Q: What does r2SCAN+rVV10 give for SnSb₃ in No. 166?
A: The theoretical SOC-corrected band gap is 0.00 eV.

Task: estimate the HSE06 result for RuAg₃F₆ in No. 14.
Answer: magnitude of the largest Ru magnetic moment within atomic spheres 0.65 μ_B

Q: What does r2SCAN+U give for U(PO4)Cl in Cmcm?
A: The local magnetic moment on U is 1.68 μ_B.

Q: What does r²SCAN give for Al₂₀FeU₂ in No. 121?
A: The DOS(E_F) (with SOC) is 0.49 per eV per atom.

Task: estimate the r2SCAN+rVV10 result for MnKCs₂As₂ in No. 72.
Answer: theoretical band gap E_g 0.0 eV

Q: What does r²SCAN give for Na2MgScF7 in Imma?
A: The volume per atom is 13 Å3/atom.

Task: estimate the r²SCAN result for Nb₃Ta₂B₆ in No. 65 (remark: metallic, and in good metals electrons carry most of the heat).
Answer: bulk modulus divided by modulus of rigidity 1.31, longitudinal elastic wave velocity (v_l) 7.69 km/s, transverse sound velocity 4.73 km/s, average sound speed v_avg 5.22 km/s, T_Debye 704 K and minimum lattice thermal conductivity κ_min 2.0 W/mK

Task: estimate the r2SCAN+U result for Co₃TlO₆ in No. 12.
Answer: electron effective mass at 2° from [101̄] 0.58 m_0, electron effective mass at 12° from [101] 1.4 m_0 and b-axis electron effective mass 2.2 m_0